Calculated properties

tetragonal PtNiCo (space group I4mm) was studied in DFT-r2SCAN, where its volume equals 12.4 Å³ per atom. Within r²SCAN+U, MgMn2(PO4)2F2 (space group P1) is found to have a volume of 11.8 Å³ per atom. Within DFT-r2SCAN, Na2H2S (space group I4/mmm) is found to have a volume of 14.6 Å³ per atom. monoclinic Cu2PtRh (space group C2/m) was studied in DFT-r2SCAN, where its volume equals 13.2 Å³ per atom. orthorhombic CrFeMgO4 (space group Imma) was studied in r²SCAN+U, where its volume equals 10.6 Å³ per atom. Within r²SCAN+U, trigonal MoVTaO6 (space group P-31c) is found to have a volume of 11.1 Å³ per atom. rhombohedral Zn8RuSc3 (space group R3m) was studied in DFT-r2SCAN, where its volume equals 15.5 Å³ per atom. Within DFT-r2SCAN, Y2O2S (space group P63/mmc) is found to have a volume of 16.5 Å³ per atom. orthorhombic MnCaOSe (space group Pca21) was studied in DFT-r2SCAN, where its volume equals 19.7 Å³ per atom. BaLaCu2O5 (space group P4/mmm) was studied in DFT-r2SCAN, where its volume equals 13.2 Å³ per atom. Within DFT-r2SCAN, tetragonal Bi2Pt7YP2 (space group I4/mmm) is found to have a volume of 19.6 Å³ per atom. Within DFT-r2SCAN, tetragonal BiAlNi2Hf2 (space group I-42d) is found to have a volume of 18.5 Å³ per atom. Within r²SCAN+rVV10, orthorhombic YSr3Se4 (space group Cmmm) is found to have a volume of 28.2 Å³ per atom. Y2AuGa8 (space group P4/mmm) was studied in DFT-r2SCAN, where its volume equals 19.2 Å³ per atom. tetragonal Y2La9Ca (space group P4/mmm) was studied in DFT-r2SCAN, where its volume equals 38.5 Å³ per atom. trigonal CdBa3Ge2O8 (space group P-3m1) was studied in DFT-r2SCAN, where its volume equals 15.9 Å³ per atom. orthorhombic HfYGe4 (space group Amm2) was studied in DFT-r2SCAN, where its volume equals 19.5 Å³ per atom. monoclinic C8H12CuN2O8S2 (space group P21/c) was studied in r²SCAN+rVV10, where its volume equals 9.7 Å³ per atom. Within DFT-r2SCAN, Sr2InGa3 (space group Fmmm) is found to have a volume of 27.5 Å³ per atom. Within DFT-r2SCAN, cubic Mg2ScY (space group Fm-3m) is found to have a volume of 25.4 Å³ per atom. BaRe2O8 (space group P-3m1) was studied in r²SCAN+rVV10, where its volume equals 17.6 Å³ per atom. orthorhombic InZn5Ti6 (space group Immm) was studied in DFT-r2SCAN, where its volume equals 16.0 Å³ per atom. monoclinic IrCa4Ge (space group C2/c) was studied in DFT-r2SCAN, where its volume equals 28.0 Å³ per atom. Within r²SCAN+U, monoclinic VZnSi2O6 (space group C2/c) is found to have a volume of 11.2 Å³ per atom.